{"formula": "monoclinic NbMn₂Te₆", "sg": "C2/m", "xc": "rVV10", "average DOS within approximately ±0.2 eV of the Fermi level [states/eV per atom]": 0.463, "spin polarisation of the electronic states near the Fermi level [%]": -36.82, "shear modulus (VRH average) [GPa]": 16.98, "Hill-averaged Young's modulus [GPa]": 42.86, "maximum local spin moment [μB]": 2.564, "ν_H": 0.262}
{"formula": "orthorhombic VPdAu", "sg": "Pmmm", "case": "-2% uniaxial strain along [001]", "xc": "DFT-LDA", "average DOS within approximately ±0.2 eV of the Fermi level [states/eV per atom]": 0.788}